Calculated properties

- In-Ga-Zn oxide (amorphous, 1:3:2 metal atomic ratio), O atom (bonded to 2 Ga and 1 Zn; 3.01 Å from the defect) at an O vacancy (charge +2; the missing O was bonded to 1 Ga and 2 Zn; nearest metals Zn at 2.4 Å, Zn at 2.6 Å, Ga at 2.8 Å, Ga at 3.4 Å and Ga at 3.4 Å): HSE06 on r²SCAN geometries (remark: such values missed their lab check; a learned potential made the glass) NQCC C_Q for ¹⁷O 5.46 MHz
- a-Al2O3 (7.2 OH/nm²), reaction Mo(CO)6 → Mo(CO)5* + CO at a full inhibitor layer of methanethiol (bound by MeSH + OH* → CH3S* + H2O; 4.5 per nm²), cell footprint 1.11 nm²: HSE06-D3(BJ)//r²SCAN+rVV10 (remark: not checked against measurements; from a constrained structure, not a true saddle; one patch of a glass that a learned potential made; the slab has a lower form) transition-state level, with the zero of energy at the separated reactants 2.18 eV, barrier height measured from the adsorbed state 2.97 eV